formula  space group  theory  result  expt.
ScZnGaIn  Pmmm  DFT-r2SCAN  density 6.654 g cm⁻³; average nearest-neighbour interatomic distance 2.928 Å; a 4.123 Å; lattice constant b 4.160 Å; lattice parameter c 4.291 Å; average distance from the In site to its 12 nearest neighbors 2.964 Å  -
TiSn2Se6  C2/m, monoclinic  r2SCAN+D3(BJ)  density 5.574 g cm⁻³; average nearest-neighbour interatomic distance 2.634 Å; a 13.86 Å; lattice constant b 3.737 Å; lattice parameter c 9.069 Å; β angle of the conventional unit cell 105.6 °  -
Li2AgGa3O6  C2/m  DFT-PBEsol  density 5.236 g cm⁻³; average nearest-neighbour interatomic distance 1.912 Å; a 5.186 Å; lattice constant b 8.979 Å; lattice parameter c 6.091 Å; β angle of the conventional unit cell 107.3 °  -
Zr2Pd2LiAg  Amm2, orthorhombic  DFT-r2SCAN  density 8.005 g cm⁻³; average nearest-neighbour interatomic distance 2.768 Å; average distance from Ag to its 10 nearest neighbors 2.885 Å; average distance from Li to its 10 nearest neighbors 2.883 Å  -
InSn2  Fmmm, orthorhombic  DFT-PBEsol  density 7.470 g cm⁻³; average nearest-neighbour interatomic distance 3.244 Å; a 4.963 Å; lattice constant b 4.996 Å; lattice parameter c 12.63 Å; average distance from the Sn site to its 13 nearest neighbors 3.409 Å  -
Hf2PtSe6  R-3, rhombohedral  r2SCAN+D3(BJ)  density 7.805 g cm⁻³; average nearest-neighbour interatomic distance 2.577 Å; a 6.353 Å; lattice parameter c 18.73 Å; average distance from the Pt site to its 6 nearest neighbors 2.554 Å  -
Ca3PN3  P4/mmm, tetragonal  DFT-r2SCAN  density 3.002 g cm⁻³; average nearest-neighbour interatomic distance 2.041 Å; a 3.549 Å; lattice parameter c 8.486 Å; average distance from the P site to its 2 nearest neighbors 1.615 Å  -
CaGeF6  Fm-3m, cubic  DFT-HSE06  density 2.825 g cm⁻³; average nearest-neighbour interatomic distance 1.854 Å; a 8.108 Å; average distance from the Ge site to its 6 nearest neighbors 1.797 Å  a = 7.96 Å (ordered ReO3 type, high-temperature form, at or above 390 K)